First-principles data

DFT (r2SCAN) gives an O atom (bonded to 2 In and 1 Ga; 3.17 Å from the defect) at an O vacancy holding one H (charge -1; as H on metal; the missing O was bonded to 1 In, 1 Ga and 1 Zn; nearest metals Zn at 1.6 Å, Ga at 2.1 Å, In at 2.7 Å, In at 3.6 Å and In at 3.7 Å) in underdense amorphous InGaZnO4 of density 5.24 g/cm³ (remark: not checked against measurements; a learned potential made the glass; metals trap two of the electrons, and in HSE06 such forms are almost never as stable as charge +1; includes a lasting rearrangement of the glass; without the cell's charged background, about 0.2 eV higher per unit of positive charge; with the core hole its sign may differ) a ΔEB(O 1s, initial state) with respect to the pristine-film O average of -0.35 eV and an initial-state ΔBE(O 1s) vs. the same atom without the defect of -0.24 eV.